First-principles data

| Compound | Space group | Case | Method | Remark | Result |
|---|---|---|---|---|---|
| IrCo2Ni | P-6m2 | (11-20) facet, 6.5 Å film | HSE03 | doubtful: it includes the strain energy of another functional's geometry | surface energy γ 1.94 J/m^2 |
| Sc3Ir2Ga4 | C2/m | (110) surface, 7.8 Å film | SOGGA | - | density of states N(E) averaged over approximately E_F ± 0.2 eV 0.678 states/eV per atom |
| SrPt4ZnSb | P-1 | neutral V(Pt) (site 2 of 4), 42-atom cell, from the pure elements | r2SCAN meta-GGA | - | E_f 2.06 eV |
| BaMgPdAl | R3m | Ge(Al), 1 in 8 | HSE06 hybrid DFT | doubtful: it includes the strain energy of another functional's geometry | energy of substitution -0.48 eV |
| chromium(V) fluoride | C2/c | - | HISS | - | calculated ε(lowest unoccupied) − ε(highest occupied) 3.362 eV; max. atomic spin moment m_s 0.880 μB |
| InAlPAs | P-4m2 | neutral As(P), 32-atom cell, from the pure elements | DFT (PBEsol) | - | E_f 0.15 eV |
| Sr2ZnPAs | Cmc2_1 | (100) facet, 4.2 Å film | HSE06 hybrid DFT | - | calculated E_g^dir 0.855 eV |
| CaZnPH | P6_3mc | (11-20) facet, 7.9 Å film | HISS | - | electron affinity (EA) 2.28 eV |
| LaScNi4 | F-43m | - | r2SCAN meta-GGA | - | a 7.092 Å |
| Ca2MoO5 | C2 | - | DFT (PBEsol) | - | K_0 80 GPa |
| MnCoCdSi | P4mm | (110) surface, 7.8 Å film | DFT-LDA | doubtful: it includes the strain energy of another functional's geometry | surface energy γ 1.90 J/m^2 |
| Cs2NiBrCl5 | I4mm | I(Cl) (site 1 of 2), 20% I | r2SCAN meta-GGA | - | absorption edge at α = 10 μm⁻¹ 1.511 eV; refractive index at a wavelength of 193 nm 1.897; imaginary refractive index (193 nm) 0.047 |
| columbium | Fd-3m | (111) facet, 15.4 Å film | vdW-DF2 | doubtful | density of states N(E) averaged over approximately E_F ± 0.2 eV 1.004 states/eV per atom |
| L12 Pt3Al | - | - | r2SCAN meta-GGA | - | density of states N(E) averaged over approximately E_F ± 0.4 eV 0.575 states/eV per atom |
| Cd5ZnTe6 | P31m | (10-10) facet, 6.8 Å film | MACE-MPA-0 (machine-learned potential) | - | surface energy γ 0.16 J/m^2 |
| Mg5In2Sn2 | - | (001) surface slab, about 12 Å thick (on the ordered crystal's own axes), with Ga for the outermost In | HISS | doubtful | density of states N(E) averaged over approximately E_F ± 0.2 eV 0.305 states/eV per atom |
| Pd5Ag4Zn | P4/mmm | (110) facet, 6.0 Å film | r2SCAN meta-GGA | - | avg. NN distance r_NN 2.714 Å; film thickness t from the outermost nuclear positions 4.290 Å; shortest interatomic contact 2.533 Å |
| NbMo2Pt | Ama2 | (110) facet, 6.1 Å film | r2SCAN meta-GGA | - | surface energy γ 2.76 J/m^2 |
| Ni3AuSb8 | R-3 | neutral Sb-on-Au antisite, 48-atom cell | r2SCAN meta-GGA | - | density of states N(E) averaged over approximately E_F ± 0.4 eV 0.386 states/eV per atom |
| Pb2SnS3 | - | (100) surface slab, about 8 Å thick ({110} on the underlying cubic axes) | rVV10 | - | a 4.150 Å; lattice parameter b 17.56 Å; avg. NN distance r_NN 2.764 Å; thickness between the outermost atoms 6.469 Å |
| Sc6SiSe5 | C2/m | (010) facet, 17.2 Å film | r2SCAN+D3(BJ)-ATM | - | density of states N(E) averaged over approximately E_F ± 0.2 eV 0.538 states/eV per atom |
| HfVMn4 | F-43m | Zr(Hf), 1 in 4 | PBEsol+DMFT | - | max. long-lived d moment (PM state) 0.619 μB; largest instantaneous d-shell magnetic moment 2.090 μB |
| Ba4Ag3Cu | Pmm2 | neutral C(i), 32-atom cell, from the pure elements | r2SCAN meta-GGA | - | E_f 1.40 eV |
| CaPb2O2Cl2 | - | sheet | DFT-LDA | - | calculated widest DOS gap near the Fermi level E_F 2.957 eV; calculated ε(lowest unoccupied) − ε(highest occupied) 2.957 eV |
| SrMgPd2Ga | I-4m2 | - | r2SCAN meta-GGA | - | density of states N(E) averaged over approximately E_F ± 0.4 eV 0.437 states/eV per atom |
| VMo2 | Cmcm | (010) facet, 13.0 Å film | HSE06 hybrid DFT | doubtful: it includes the strain energy of another functional's geometry | surface energy γ 3.31 J/m^2 |
| SnGeSSe3 | P2_1/m | freestanding sheet, 2 layers | HSE06+D3 | - | cleaving energy 0.23 J/m^2 |
| Ca2CoMoO6 | I4/m | - | DFT (PBEsol) | - | average volume per atom 11.2 Å3/atom |
| RbHS | R3m | (11-20) surface, 10.3 Å film | HSE12s | - | calculated bandgap energy 3.92 eV |
| ScZrSi | P4/nmm | - | MACE-MPA-0 (machine-learned potential) | - | lowest optical phonon frequency at Γ (imaginary shown as negative) 110.9 cm-1 |
| CoNi5Cu4 | P4/mmm | (110) facet, 7.0 Å film | r2SCAN meta-GGA | - | vacuum work function 4.76 eV |
| InAl2As2Sb | I-4m2 | Si substituting for As, 1 in 10 | HSE06 hybrid DFT | - | calculated widest DOS gap near the Fermi level E_F 1.327 eV; calculated ε(lowest unoccupied) − ε(highest occupied) 0.000 eV |